When AuZn3SbO6 (R-3c) is calculated with DFT-PBEsol (remark: doubtful: the gap is so narrow that the bands may be crossed or inverted), the computed smallest valence-to-conduction band gap at the same k-point is 0.044 eV. When spinel MgV2O4 (Fd-3m) is calculated with DFT-PBEsol (remark: not the ground state), the density ρ is 4.348 g/cm3, the mean nearest-neighbor separation is 1.965 Å, the a is 8.345 Å and the ⟨d_NN⟩ (V site, 6-fold coordination) is 2.008 Å. Experimentally, MgV2O4 (Fd-3m) has a density of 4.31 g/cm³ (magnesiocoulsonite) and a = 8.4 Å (spinel). We ran DFT-PBEsol on InGaP2 (P3m1) and found that its hole effective mass m_h* harmonically averaged over directions is 0.191 mₑ. When PbGeSe₄ (Cmmm, no. 65) is calculated with DFT-PBE, the electronic density of states near the Fermi level (within about 0.2 eV) is 0.832 states/eV per atom. We ran DFT (LDA) on Ba₂In₂O₅ (Pmm2, no. 25) (remark: doubtful: it includes the strain energy of another functional's geometry) and found that its enthalpy of formation is -2.37 eV/atom. We ran DFT-PBE on face-centered cubic Ta and found that its electronic density of states near the Fermi level (within about 0.2 eV) is 1.228 states/eV per atom, its ⟨v_F⟩ is 5.523 10⁵ m/s and its energy relative to bcc is 235.0 meV/atom. When SnSiO₄ (Cmmm, no. 65) ((001)-plane biaxial strain: +1.5%) is calculated with PBEsol+D3(BJ), the energy relative to the unstrained structure is 5.625 meV/atom and the half-trace of the in-plane stress tensor (compression negative) is 5.825 GPa. When trigonal GeSb₄Te₇ ((0001)-plane biaxial strain: +1%) is calculated with DFT (LDA) (remark: doubtful: the gap is so narrow that the bands may be crossed or inverted), the computed smallest valence-to-conduction band gap at the same k-point is 0.044 eV. We ran DFT-r2SCAN on a 2D sheet of NbWS₄ (biaxially strained in plane by +3%) and found that its computed energy gap is 0.00 eV. We ran GLLB-SC on AlOI (Pmmn, no. 59) and found that its computed smallest valence-to-conduction band gap at the same k-point is 3.705 eV. We ran GLLB-SC on CaMg₂Sb₂ (P-3m1, no. 164) (using the CaMg₂Bi₂ cell parameters) and found that its computed energy gap is 1.97 eV. When GaAlSb₂ (Cm, no. 8) is calculated with r2SCAN+rVV10, the hole effective mass m_h* harmonically averaged over directions is 0.173 mₑ. When GaAl₂BN₄ (Pmm2, no. 25) is calculated with optB88-vdW, the electron band mass is 0.36 mₑ. When Ge₂SbS₂I₃ (Cmcm, no. 63) (at 1 gigapascals) is calculated with DFT-PBEsol, the electron band mass is 0.20 mₑ. We ran DFT-PBEsol on PtAgCuAl (Pmmm) (+2% biaxial strain in the (001) plane) (remark: doubtful) and found that its ε_⊥ (normal to the (001) plane) is -2.309 %. We ran DFT-PBEsol on AuCuSn₈ (C222, no. 21) and found that its a is 6.437 Å.